Calculated properties

Compound; Case; Functional; Remark; Result
InAs (F-43m) with Hg replacing 1.56% of the In atoms (2.8×10²⁰ cm⁻³); regular array of uncharged dopant atoms, r2SCAN+rVV10-optimized cell of the undoped host, spin-orbit effects omitted; LAK on r2SCAN geometries; not checked against measurements; number of free holes per dopant atom 1
ZnSe (F-43m) with Na on 3.12% of the Zn sites (6.9×10²⁰ cm⁻³); periodic array of neutral dopants, at the undoped r2SCAN lattice, no spin-orbit coupling; TASK on r2SCAN geometries; not checked against measurements; number of free holes per dopant atom 1
InAlP2 (P-4m2) with Mg on 6.25% of the In sites (6.8×10²⁰ cm⁻³); ordered alloy, periodic array of neutral dopants, at the undoped r2SCAN lattice, no spin-orbit coupling; LAK on r2SCAN geometries; not checked against measurements; number of free holes per dopant atom 1
CdTe (F-43m) with Sb replacing 3.12% of the Te atoms (4.5×10²⁰ cm⁻³); regular array of uncharged dopant atoms, r2SCAN+rVV10-optimized cell of the undoped host, spin-orbit effects omitted; LAK on r2SCAN geometries; not checked against measurements; number of free holes per dopant atom 1
GaSb (F-43m) with Mg replacing 1.56% of the Ga atoms (2.7×10²⁰ cm⁻³); regular array of uncharged dopant atoms, r2SCAN+rVV10-optimized cell of the undoped host, spin-orbit effects omitted; r2SCAN; not checked against measurements; number of free holes per dopant atom 1
AlAs (F-43m) with 6.25% of the Al atoms replaced by Cd (1.4×10²¹ cm⁻³); periodic dopants in the neutral charge state, lattice vectors of the r2SCAN-relaxed undoped host, spin-orbit effects omitted; LAK on r2SCAN geometries; not checked against measurements; number of free holes per dopant atom 1
GaP (F-43m) with Mg replacing 3.12% of the Ga atoms (7.7×10²⁰ cm⁻³); periodic dopants in the neutral charge state, lattice vectors of the r2SCAN-relaxed undoped host, spin-orbit effects omitted; TASK on r2SCAN geometries; not checked against measurements; number of free holes per dopant atom 1
3C-SiC (F-43m) containing 3.0×10²¹ cm⁻³ of substitutional Be_Si (6.25% of the Si sublattice); neutral dopants in a periodic supercell, lattice constants fixed at the undoped r2SCAN values, -43m site symmetry, without SOC; r2SCAN; "not checked against measurements; another form is close in energy, and other methods may prefer it; one dopant per cell can't show mixed charge states"; number of free holes per dopant atom 2
GaP (F-43m) with Si replacing 1.56% of the P atoms (3.9×10²⁰ cm⁻³); periodic dopants in the neutral charge state, lattice vectors of the r2SCAN-relaxed undoped host, spin-orbit effects omitted; r2SCAN; not checked against measurements; number of free holes per dopant atom 1
GaP (F-43m) with Zn on 3.12% of the Ga sites (7.7×10²⁰ cm⁻³); periodic array of neutral dopants, at the undoped r2SCAN lattice, no spin-orbit coupling; HSE06 on r2SCAN geometries; not checked against measurements; "number of free holes per dopant atom 1; calculated undoped host band gap 2.262 eV"
P-4m2 phase of InAlP2 with beryllium substituted for 3.12% of its aluminum atoms (3.4×10²⁰ dopants per cm³); neutral dopants arranged periodically in an ordered alloy, fixed undoped r2SCAN cell, without spin-orbit interaction; TASK on r2SCAN geometries; not checked against measurements; number of free holes per dopant atom 1
GaP (F-43m) with Mg on 6.25% of the Ga sites (1.5×10²¹ cm⁻³); periodic array of neutral dopants, at the undoped r2SCAN lattice, no spin-orbit coupling; r2SCAN; not checked against measurements; number of free holes per dopant atom 1
BP (F-43m) with 6.25% of the P atoms replaced by Ge (2.7×10²¹ cm⁻³); periodic dopants in the neutral charge state, lattice vectors of the r2SCAN-relaxed undoped host, spin-orbit effects omitted; TASK on r2SCAN geometries; not checked against measurements; number of free holes per dopant atom 1
BAs (F-43m) with Mg on 1.56% of the B sites (5.7×10²⁰ cm⁻³); periodic array of neutral dopants, at the undoped r2SCAN lattice, no spin-orbit coupling; HSE06 on r2SCAN geometries; not checked against measurements; "number of free holes per dopant atom 1; calculated undoped host band gap 1.821 eV"
InSb (F-43m) with Mg replacing 3.12% of the In atoms (4.5×10²⁰ cm⁻³); regular array of uncharged dopant atoms, r2SCAN+rVV10-optimized cell of the undoped host, spin-orbit effects omitted; TASK on r2SCAN geometries; not checked against measurements; number of free holes per dopant atom 1
CdTe (F-43m) with Li on 3.12% of the Cd sites (4.5×10²⁰ cm⁻³); periodic array of neutral dopants, at the undoped r2SCAN+rVV10 lattice, no spin-orbit coupling; r2SCAN; not checked against measurements; number of free holes per dopant atom 1
γ-InSe (R3m) doped with Zn on 3.12% of the In sites (5.3×10²⁰ cm⁻³); bulk layered crystal, periodic neutral dopants, site beside 3 Se and 1 In (lower half of its layer, along z), undoped r2SCAN+rVV10 lattice, site symmetry 3m, no SOC; TASK on r2SCAN+rVV10 geometries; "not checked against measurements; another form is close in energy, and other methods may prefer it"; number of free holes per dopant atom 1
AlP (F-43m) with 6.25% of the Al atoms replaced by Cd (1.5×10²¹ cm⁻³); periodic dopants in the neutral charge state, lattice vectors of the r2SCAN-relaxed undoped host, spin-orbit effects omitted; r2SCAN; not checked against measurements; number of free holes per dopant atom 1
AlAs (F-43m) with Mg replacing 3.12% of the Al atoms (6.8×10²⁰ cm⁻³); periodic dopants in the neutral charge state, lattice vectors of the r2SCAN-relaxed undoped host, spin-orbit effects omitted; r2SCAN; not checked against measurements; number of free holes per dopant atom 1
AlP (F-43m) with Zn on 1.56% of the Al sites (3.8×10²⁰ cm⁻³); periodic array of neutral dopants, at the undoped r2SCAN lattice, no spin-orbit coupling; r2SCAN; not checked against measurements; number of free holes per dopant atom 1
GaAlAs2 (P-4m2) with Be on 6.25% of the Ga sites (6.8×10²⁰ cm⁻³); ordered alloy, periodic array of neutral dopants, at the undoped r2SCAN lattice, no spin-orbit coupling; LAK on r2SCAN geometries; not checked against measurements; number of free holes per dopant atom 1
ZnTe (F-43m) with N replacing 1.56% of the Te atoms (2.8×10²⁰ cm⁻³); regular array of uncharged dopant atoms, r2SCAN+rVV10-optimized cell of the undoped host, spin-orbit effects omitted; r2SCAN; not checked against measurements; number of free holes per dopant atom 1